formula & symmetry & functional & remark & result \\
\hline
Zr₂Nb₃N₅ & R-3m & PBEsol & - & DOS near EF (about ±0.2 eV) 0.420 states/eV per atom \\
SmNi₉Ga₂ & R-3m & PBE & 4f levels left out & theoretical E_CBM − E_VBM over the mesh k-points only (may exceed the true Eg, taken as 0 if below 0.1 eV) 0.00 eV \\